We ran SG4 on Ag substituting for Pt in SrPtAl6 in P4/mmm (1 in 4) and found that its substitutional energy is 2.5 eV. When Zn substituting for Ga in a sheet of In3GaSe3S (1 in 4) is calculated with WC (remark: doubtful: it includes the strain energy of another functional's geometry), the substitutional energy is 1.0 eV. We ran GGA-PBEsol on an Ir-on-Co substitution (Ir_Co) in TiCoNiZn in F4̄3m (1 in every 8 substituted) and found that its substitutional energy is -0.6 eV. When an Al-on-Zn substitution (Al_Zn) in YRh₂Zn₃ in P6/mmm (1 in every 18 substituted) is calculated with PET-OMat-S (machine-learned potential), the substitutional energy is -0.8 eV. When a Bi-on-In substitution (Bi_In) in Zr₂InN MAX phase (1 in every 8 substituted) is calculated with r2SCAN+SOC, the substitutional energy is 0.7 eV. When Cr substituting for Ta in Ta3Sn in Pm-3n (1 in 24) is calculated with r²SCAN, the substitutional energy is 0.9 eV. When a Ge-on-Sb substitution (Ge_Sb) in ScSbO₄ in I4₁md (1 in every 4 substituted) is calculated with vdW-DF-cx (remark: doubtful: it includes the strain energy of another functional's geometry), the substitutional energy is 0.7 eV. We ran r²SCAN on a Hg-on-In substitution (Hg_In) (16-fold site) in Cu₇In₆ in R3̄m (1 in every 24 substituted) and found that its substitutional energy is 0.2 eV. When a Mg-on-In substitution (Mg_In) (site 3 of 5) in In₅Al₂P₇ in P1 (1 in every 10 substituted) is calculated with HSE, the substitutional energy is 0.6 eV. When Cl substituting for O (site 1 of 4) in KLa2TaO6 in C2/m (1 in 24) is calculated with r²SCAN, the substitutional energy is 4.2 eV. We ran GGA-PBEsol on a Ge-on-Al substitution (Ge_Al) in Sr₃TaAl₂O₉ in P3̄m1 (1 in every 6 substituted) and found that its substitutional energy is 1.8 eV. When an Al-on-In substitution (Al_In) in beta-indium monoselenide (1 in every 16 substituted) is calculated with HSE06+D3(BJ), the substitutional energy is -0.4 eV. We ran r²SCAN on a Cd-on-Sc substitution (Cd_Sc) (site 2 of 3) in B-type scandium oxide (1 in every 18 substituted) and found that its substitutional energy is 8.4 eV. We ran r²SCAN on a Sb-on-Si substitution (Sb_Si) (site 2 of 2) in Ti₂Si₂MoC₅ in R3m (1 in every 8 substituted) and found that its substitutional energy is 2.5 eV. We ran PBEsol+D3(BJ) on a Bi-on-Sn substitution (Bi_Sn) in ordered Sn₀.₅Si₀.₅C in R3m (1 in every 7 substituted) (remark: doubtful: it includes the strain energy of another functional's geometry) and found that its substitutional energy is 1.9 eV. We ran r²SCAN on a Nb-on-Co substitution (Nb_Co) in C15 TaCo₂ (1 in every 16 substituted) and found that its substitutional energy is 0.6 eV.